{"compound": "KAgC₂", "space_group": "P4/mmm", "method": "r2SCAN+SOC", "V/N [Å³ per atom]": 23.9}
{"compound": "MgZn₄Se₅", "space_group": "I-4m2", "method": "r2SCAN meta-GGA", "electron effective mass [m0]": 0.14}
{"compound": "LiYPtSn", "space_group": "F-43m", "method": "PET-OMat-S+D3(BJ) (machine-learned potential)", "V/N [Å³ per atom]": 18.3}
{"compound": "L12 TiAl₃", "space_group": "Pm-3m", "method": "WC", "remark": "without LO-TO splitting", "highest phonon wavenumber at q = 0 (without LO–TO splitting) [1/cm]": 350}
{"compound": "Co₃PdMn₄", "space_group": "Im-3m", "system": "constrained to the Co₃NiMn₄ lattice", "method": "HSE06 hybrid DFT", "wavenumber of the lowest-lying optical phonon at the Brillouin zone centre (negative if imaginary) [1/cm]": -90.88}
{"compound": "CdHfN₂", "space_group": "R-3m", "method": "DFT-LDA", "wavenumber of the lowest-lying optical phonon at the Brillouin zone centre (negative if imaginary) [1/cm]": 65.80}
{"compound": "MgAl₅", "space_group": "P-62m", "method": "HSE06 hybrid DFT", "remark": "doubtful", "density of states within about 0.2 eV of the Fermi energy [states/eV per atom]": 0.392}
{"compound": "MgCO₃", "space_group": "P321", "method": "GGA-PBEsol", "wavenumber of the lowest-lying optical phonon at the Brillouin zone centre (negative if imaginary) [1/cm]": 126.2, "isotropic average of the lattice thermal conductivity tensor at 300 K [W m⁻¹ K⁻¹]": 9.083, "phonon thermal conductivity perpendicular to the c-axis at 300 K [W m⁻¹ K⁻¹]": 9.547, "c-axis lattice thermal conductivity at 300 K [W m⁻¹ K⁻¹]": 8.157, "average κL at 300 K (isotopically pure) [W m⁻¹ K⁻¹]": 9.174, "lab value": "MgCO3 (magnesite, R-3c): thermal conductivity = 5.82 W/(m K) (298 K, natural), thermal conductivity = 5.84 W/(m K) (293 K)"}
{"compound": "ScZrO", "space_group": "P4/nmm", "method": "HSE06 hybrid DFT", "wavenumber of the lowest-lying optical phonon at the Brillouin zone centre (negative if imaginary) [1/cm]": 116.4}
{"compound": "CaTiIr₂Ge", "space_group": "I-4m2", "method": "optPBE-vdW", "V/N [Å³ per atom]": 19.0}
{"compound": "TiPtO4", "space_group": "I41md", "method": "DFT-LDA", "remark": "doubtful: it includes the strain energy of another functional's geometry", "formation energy from the elements [eV per atom]": -2.15}
{"compound": "Na2LaScSeS3", "space_group": "Pm", "system": "+2% biaxial strain in the (010) plane", "method": "GGA-PBEsol", "E_strain [meV atom⁻¹]": 5.019, "average in-plane normal stress (+ tensile, − compressive) [GPa]": 1.699}